At the PBEsol level, orthorhombic LaMn2Ge2N [#65] (+1% (001) biaxial strain) shows a maximum first-shell La–neighbour separation r_max of 3.403 Å and a strain perpendicular to the (001) plane of -0.654 %.

According to HSE06, orthorhombic LaAuSe2 [#58] has a maximum first-shell La–neighbour separation r_max of 3.049 Å.

At the r2SCAN level, orthorhombic LaCeIr2Ga6 [#38] (-1% (001) biaxial strain) shows a maximum first-shell La–neighbour separation r_max of 3.456 Å and a strain perpendicular to the (001) plane of 1.102 %.